Computed values

Q: What does PBEsol give for the TiN electrode on a dielectric bilayer of 1.9 nm HfO2 and 0.7 nm SiO2 with 2 zirconium, 3 nitrogen and 4 molybdenum atoms in the capping, oxygen and contact planes respectively?
A: The work per unit area to separate the interface into two free surfaces is 7.47 J/m2.

Q: What does PBE give for CoSi2 on Si, type A, 1/3 B in plane 2, doped to 3 × 10²⁰ cm⁻³?
A: The work per unit area to separate the interface into two free surfaces is 2.69 J/m2.

Q: What does PBEsol rigid separation give for MoC on 2.5 nm HfO2 and 0.7 nm SiO2, cap plane with 2 Sc, contact plane with 1 Nb?
A: The work per unit area to separate the interface into two free surfaces is 5.44 J/m2.